compound	space group	system	functional	remark	result
bilayer of H-WSTe (S-W-Te from the bottom) on MoSe2 with its upper layer shifted 5/12 of the cell's long diagonal from AbA AbA stacking	-	sites lettered from the bottom, anions in capitals, strained to a common lattice, AbA BcB is at 1/3	r2SCAN+rVV10	not checked against measurements	ΔE_tot w.r.t. AbA BcB stacking 10.22 meV per unit cell; interlayer spacing d (between the facing atomic planes) 3.193 Å; electrostatic potential difference (vacuum above minus vacuum below) 1392.2 mV
bare W(110)	-	Br atom (bonded to Hf, and to W of the surface; one of 2 alike) of intact adsorbed HfBr4, coverage 0.88 per nm²	r2SCAN ΔSCF on r2SCAN+rVV10 geometries	its lab check passed, but had no case like this; at best metastable, as a reacted form is lower	binding energy of the Br 3d5/2 photoemission line (zero at the Fermi level, calibrated using one measured line) 69.22 eV
atomic Ti adsorbed on Al-terminated γ-TiAl(110)	-	1.37 nm² surface supercell	optB88-vdW//rev-vdW-DF2	not checked against measurements	average formation energy per adsorbed species at 0.7 per square nanometre, referred to solid titanium 0.57 eV; average formation energy per adsorbed species at 17.5 per square nanometre, referred to solid titanium 0.13 eV; average formation energy per adsorbed species at 19.0 per square nanometre, referred to solid titanium 0.15 eV
RhAl	Pm-3m, #221	one Cl atom captured by the Al monovacancy	r²SCAN	not checked against measurements; the small cell strains the interstitial, raising its energy	common logarithm of the vacancy content per matrix atom that puts half of the Cl in Cl–vacancy complexes at 100 °C -59.1; common logarithm of the vacancy content per matrix atom that puts half of the Cl in Cl–vacancy complexes at 400 °C -32.8; common logarithm of the vacancy content per matrix atom that puts half of the Cl in Cl–vacancy complexes at 800 °C -20.7
Ga-doped wurtzite Al0.75Sc0.25N with Ga on 16.7% of cation sites	-	biaxially strained (-2%) (0001) film, single Al28Sc12Ga8N48 SQS, coherent polarization reversal through the layered hexagonal phase	r2SCAN+rVV10	not checked against measurements	polarization reversal barrier 484.7 meV per formula unit; energy difference between the reversed and initial states at fixed dopant positions 4.8 meV per formula unit
hydroxylated α-cristobalite SiO2(101) with 4.9 single silanols per nm²	-	reaction O-Ru(C5H5)* + H2O → O-Ru(OH)* + CpH (co-reactant's ligand exchange; following O-H* + RuCp2 → O-Ru(C5H5)* + CpH; the grafted Ru is bonded to one O and one OH of the surface), surface cell area 1.63 nm²	rev-vdW-DF2//r2SCAN+rVV10	not checked against measurements	reactant adsorption energy (negative if bound) -0.91 eV; reaction energy after desorption of the gaseous product, relative to the separated reactants 2.58 eV; E(adsorbed products) − E(separated reactants), before desorption -0.06 eV; E_des (product) 2.65 eV
ruthenium thermal ALD on Ru(0001), precursor RuCl4, second reactant O2, third reactant H2	-	doses: 10 Pa for 2 s then 100 Pa for 10 s then 100 Pa for 10 s, with 5 s purges	a mean-field microkinetic model on optB88-vdW//rev-vdW-DF2 (worse than guessing on published processes)	this model missed its lab check	T_min of the ALD window (scan range 50–400 °C) 200 °C; maximum deposition temperature within the ALD window, scanned from 50 to 400 °C 225 °C
amorphous In-Ga-Zn oxide (In:Ga:Zn = 2:2:1)	-	O atom (neighbours Ga at 1.88 Å (which has 4 O), In at 2.09 Å (5 O), In at 2.18 Å (6 O)), defect-free, quenched sample 1, 1 eV broadening, energy scale calibrated to ZnO's measured peak	r2SCAN with half a core hole	such values missed their lab check; a learned potential made the glass	O K-edge absorption onset at a cross section of 0.25 Mb 531.75 eV; O K-edge XAS centroid (528–548 eV) 538.48 eV; O K-edge NEXAFS peak position (1st of 2) 533.6 eV; energy of the 2nd of 2 maxima in the oxygen K-edge X-ray absorption spectrum 536.7 eV
the reaction MoO2I* → MoOI* + O* on Mo(321)	-	-	harmonic transition-state theory on r2SCAN+rVV10//rev-vdW-DF2	the same calculation in rev-vdW-DF2 missed its lab check on barriers	lg(k_fwd/s⁻¹) at 200 °C 11.6; lg(k_fwd/s⁻¹) at 300 °C 11.9; lg(k_fwd/s⁻¹) at 400 °C 12.0; log10 kb (s⁻¹ per site, unit coverages) at 300 °C 3.9
gas-phase ion-pair formation e⁻ + AlMe3(OMe2) → AlMe2(OMe2)⁺ + CH3⁻ + e⁻	-	-	PBE0-D3(BJ)//ωB97X-D3(BJ)	not checked against measurements	reaction threshold energy from thermochemistry at 0 K 8.34 eV
zincblende SiGe	-	vacancy on the germanium sublattice, an ordered alloy, charge -3, spin 1/2, about C2v symmetry, nucleus: Ge with 4 Si at 2.40 to 2.47 Å, 2.47 Å from the atom with the most spin, mean of 4 alike	r2SCAN on HSE06 geometries	a lower, rearranged state exists; the state is in doubt; the isotropic part lacks core polarization	⁷³Ge Fermi contact hyperfine interaction -2.67 MHz; ⁷³Ge anisotropic hf coupling A_aniso (A∥ = A_iso + 2A_aniso) -0.31 MHz
gaseous triethylindium (InEt3)	-	C atom (bonded to 2 H, C and In; one of 3 alike), free molecule	PBEsol ΔSCF on r2SCAN+rVV10 geometries	its lab check passed, but lacked some of these elements	binding energy Eb of the carbon 1s level with respect to the vacuum level on a scale anchored to one measured peak 289.41 eV; C 1s binding energy shift relative to C bonded to 4 H in gas-phase CH4 -1.43 eV
wurtzite AlN with Sc on 45.8% of the cation sites	-	stress-free, one quasi-random Al26Sc22N48 cell, single domain	GGA-PBEsol	-	e31 -0.95 C m⁻²; e15 -0.15 C m⁻²; effective e31 of a clamped film -6.18 C m⁻²
calcium-doped tetragonal HfO2 (space group P42/nmc) with Ca on 3.12% of its cation sites and compensating vacancies on 1.56% of its O sites	-	epitaxial constraint: polar phase (111), biaxial strain -1%, orientation of lowest energy for this phase, 1 SQS, Hf31CaO63	r²SCAN	not checked against measurements; the tetragonal cell is distorted, and is tetragonal only on average	pseudocubic short-axis length 5.074 Å; bpc (apc ≤ bpc ≤ cpc) 5.084 Å; largest of the three pseudocubic cell lengths 5.185 Å
the gas-phase dissociation Cr(OH) → Cr + OH	-	-	ωB97M-V//ωB97X-D3(BJ)	not checked against measurements	BDE at 0 K 3.65 eV
7-layer stack of BN in Ab Bc Ca Ab Bc Ca Ab stacking	-	site order: bottom to top, uppercase = anion	r2SCAN+rVV10	not checked against measurements	electrostatic potential offset of layer 2 relative to layer 1 (averaged over each layer's atoms, layers labelled from the bottom) 143.4 mV; areal density of electrons transferred upward from layer 1 to layer 2 -3.27 ×10¹² cm⁻²; electrostatic potential offset of layer 3 relative to layer 2 (averaged over each layer's atoms, layers labelled from the bottom) 126.8 mV; areal density of electrons transferred upward from layer 2 to layer 3 -3.22 ×10¹² cm⁻²; electrostatic potential offset of layer 4 relative to layer 3 (averaged over each layer's atoms, layers labelled from the bottom) 125.7 mV; areal density of electrons transferred upward from layer 3 to layer 4 -3.24 ×10¹² cm⁻²
cyclo-C(CHCH3)CHCHCHCH_ads at the Ir(211) surface	-	-	rev-vdW-DF2	this method missed its lab check	adsorption energy (negative values indicate binding) -3.97 eV; formation energy relative to CH4(g) and H2(g) 4.31 eV
a-InZnO (In:Zn = 1:3)	-	In atom (neighbours O at 2.05, 2.07, 2.12, 2.28 and 2.29 Å; nearest metal Zn at 3.07 Å; 4.7 Å from the defect) at an O vacancy (charge +1; the missing O was bonded to 4 Zn; nearest metals Zn at 1.7 Å, Zn at 2.0 Å, Zn at 2.4 Å, Zn at 2.5 Å and Zn at 3.4 Å)	r²SCAN	not checked against measurements; a learned potential made the glass; this method's Ga and In couplings were 30 to 70% too small in two measured radicals; the isotropic part lacks core polarization; this form is never the stable one in HSE06	a_iso(¹¹⁵In) 142 MHz; ¹¹⁵In HFCC (smallest-magnitude principal component) 138 MHz; principal hyperfine parameter Aii of ¹¹⁵In (second largest in magnitude) 139 MHz; largest-magnitude principal value of the ¹¹⁵In hyperfine tensor 151 MHz
clean Pt(111) surface	-	reaction SiMe3(NMe2) → SiMe3* + NMe2* (SiMe3(NMe2) = (dimethylamino)trimethylsilane), 1.07 nm² surface unit cell	optB88-vdW//r2SCAN+rVV10	r2SCAN+rVV10 missed its lab check on barriers; its electronic state is in doubt	activation barrier from the adsorbed state 1.00 eV; apparent barrier (transition state vs. separated reactants) -0.31 eV
water molecule taken up intact or as two OH groups by an amorphous oxide of indium, gallium and zinc in the atomic ratio 3:1:2	-	at a site beside a void where it rests at charge 0 as two hydroxyls, with O bonded to Zn at 2.06 Å, In at 2.14 Å, and O bonded to Ga at 1.96 Å, In at 2.34 Å	HSE06 (relaxed in HSE06)	a learned potential made the glass; not checked against measurements, and a related check on crystals missed; one site in one model	energy of the hydroxyl pair with respect to the undissociated molecule -0.22 eV
S(OH)2⁻ + O dissociation channel of gas-phase SO(OH)2⁻ (a loose complex of fragments)	-	parent molecule: sulfurous acid	ωB97M-V//ωB97X-D3(BJ)	not checked against measurements	fragmentation energy at 0 K 6.84 eV
clean GaN(11-20)	-	reaction Sc (adatom) + Ga (top layer) → Sc (top layer) + Ga (adatom) (incorporation of an adatom), 1.14 nm² cell	r2SCAN+rVV10	includes a rearrangement of the surface	Bader charge of the Sc atom (as an adatom) 1.66 e; Bader charge of the Sc atom (in the top layer) 1.89 e
4H-SiC	P63mc	C on Si's site next to a vacancy of Si, 4H polytype, charge -1, spin 3/2, on the hexagonal site of Si and the quasi-cubic site of Si, about Cs symmetry, nucleus: Si with 4 C at 1.82 to 1.90 Å, 3.79 Å from the atom with the most spin, mean of 2 alike	HSE	the isotropic part lacks core polarization	smallest-magnitude principal value of the ²⁹Si hyperfine tensor 9.78 MHz; ²⁹Si principal hyperfine coupling constant (intermediate in magnitude) 10.3 MHz; ²⁹Si A-tensor eigenvalue of greatest magnitude 10.5 MHz
zinc-blende AlAs	F-43m	interstitial Si	HSE	-	nearest-neighbour Si–Al distance, charge state +2 2.62 Å; nearest-neighbour Si–Al distance, charge state 0 2.30 Å; nearest-neighbour Si–Al distance, charge state -1 2.30 Å
complexation reaction [Ru(H2O)6]³⁺ + C3H10N2 = [Ru(C3H10N2)(H2O)4]³⁺ + 2 H2O in water	-	ligand, in any protonation state: 1,3-diaminopropane	PBE0-D3(BJ)/SMD//B3LYP-D4 with no outer waters	the same calculation in ωB97M-V/SMD missed its lab check; the method's mean absolute error on like measurements is 8.8 log units	common logarithm of the equilibrium binding constant at 25 °C 31.0
wurtzite GaN with Gd on 8.33% of the cation sites	-	(0001) film at +1% biaxial strain, one quasi-random Ga44Gd4N48 cell, single domain	LDA	not checked against measurements	e33 1.26 C m⁻²; e31 -0.44 C m⁻²; e15 -0.27 C m⁻²; effective e31 of a clamped film -0.86 C m⁻²
gas-phase reaction MnCl(CO)5 → Mn(CO)5 + Cl	-	-	PBE0-D3(BJ)	-	ΔH_diss(298 K) of the bond 298.1 kJ/mol; entropy change of the reaction at 298 K and 1 bar 138 J/(mol K)
isolated system of one neutral magnesium atom and one neutral tellurium atom	-	vs. Ecm, classical scattering on the repulsive part of V(r), lowest state found	scalar-relativistic Hartree-Fock	not checked against measurements	momentum-transfer cross section at 100 eV 3.88 Å²; momentum-transfer cross section at 300 eV 2.31 Å²; momentum-transfer cross section at 1000 eV 1.16 Å²
hydroxylated wz-ZnO(0001) with 5.6 bridging OH per nm²	-	reaction O-H* + SiH2Cl2 → O-SiH2Cl* + HCl (first ligand exchange), surface cell area 1.08 nm²	HSE06-D3(BJ)//r2SCAN+rVV10	not checked against measurements; a more strongly bound state lies off this path; the polar slab has an unscreened field	reactant adsorption energy (negative if bound) -1.74 eV
the reaction Al(CH3CH(CH2)CH3)F* → Al(CH3CH(CH2)CH3)* + F* on Al-terminated RuAl(100)	-	-	r2SCAN+rVV10//rev-vdW-DF2	the same calculation in rev-vdW-DF2 missed its lab check	intrinsic activation energy of the surface step, from the adsorbed reactant 1.11 eV
H at the coincidence interface of Rh(111) with two sheets of graphene	-	one solute atom per 0.81 nm², matched at 13:16 surface cells, rotated by 13.9°, graphene strained by -1.6% and -1.6%	r2SCAN+rVV10	not checked against measurements; an idealized interface, with no sites tried inside the graphene; the host has moments that may be an artifact	free-surface segregation energy from an interstitial site in bulk Rh (negative if bound) (solute on the graphene fracture surface) 1.15 eV
amorphous InGaZnO4 (cooled at 3 K/ps)	-	Ga atom (bonded to 4 O at 1.80 to 1.90 Å), defect-free, quenched sample 2	HSE06 on r2SCAN geometries	such values missed their lab check; a learned potential made the glass	quadrupole interaction constant C_Q of the ⁷¹Ga nucleus -15.8 MHz